BiSbS3, neutral antimony vacancy (V_Sb) in a sheet, 20 atoms/cell by AM05 (remark: doubtful: the moment doesn't fit the electron count, so bands are partly filled on this k-mesh) => total spin moment ms of the cell 0.594 μ_B, largest single-site spin moment (m_max) 0.121 μ_B
zincblende cadmium(II) telluride [F-43m, cubic], bismuth incorporated on the tellurium sublattice (Bi_Te), 1-in-16 replacement by r²SCAN (remark: doubtful) => total spin moment ms of the cell 1 μ_B, largest single-site spin moment (m_max) 0.185 μ_B
cubic antiperovskite lithium oxide chloride, selenium incorporated on the chlorine sublattice (Se_Cl), 1-in-8 replacement by PBE => total spin moment ms of the cell 0.972 μ_B, largest single-site spin moment (m_max) 0.170 μ_B
Ag3IBr2 [P-3m1, trigonal], neutral silver vacancy (V_Ag) (next to 6 Br), 24 atoms/cell by HSE06 (remark: doubtful) => total spin moment ms of the cell 1 μ_B
Ge3Si3N8 [P-6, hexagonal], aluminum incorporated on the germanium sublattice (Al_Ge), x_Al = 16.7% by RPBE+D3(BJ) (remark: doubtful: the moment doesn't fit the electron count, so bands are partly filled on this k-mesh) => total spin moment ms of the cell 0.765 μ_B, largest single-site spin moment (m_max) 0.293 μ_B
Sn3GeO8 [Immm, orthorhombic], gallium incorporated on the tin sublattice (Ga_Sn) (site 2 of 2), 1-in-6 replacement by PBEsol (remark: doubtful) => total spin moment ms of the cell 0.167 μ_B, largest single-site spin moment (m_max) 0.020 μ_B
SnSi3 [P3m1], neutral Si vacancy (next to 4 Si), 36-atom cell by HSE06 (remark: doubtful) => total spin moment ms of the cell 0.000 μ_B
HfSSe [P-3m1], neutral S vacancy, 24-atom cell by PBE+D3(BJ) (remark: doubtful: the cell isn't fully relaxed) => total spin moment ms of the cell 1.55 μ_B, largest single-site spin moment (m_max) 0.218 μ_B
In3GaN4 [P3m1, trigonal], neutral indium vacancy (V_In) (site 1 of 3), 32 atoms/cell by revPBE+D3(BJ) => total spin moment ms of the cell 2.933 μ_B, largest single-site spin moment (m_max) 0.247 μ_B
HfSiO4 [F-43m], neutral Si vacancy, 24-atom cell by PBEsol => total spin moment ms of the cell 4 μ_B, largest single-site spin moment (m_max) 1.030 μ_B
zinc monoxide [P63mc, hexagonal], copper incorporated on the zinc sublattice (Cu_Zn) (site 1 of 2), x_Cu = 6.25% by r²SCAN => total spin moment ms of the cell 0.999 μ_B, largest single-site spin moment (m_max) 0.613 μ_B
In4AlP5 [R3m, rhombohedral], germanium incorporated on the phosphorus sublattice (Ge_P) (site 1 of 5), x_Ge = 5% by PBEsol (remark: doubtful) => total spin moment ms of the cell 0.451 μ_B, largest single-site spin moment (m_max) 0.059 μ_B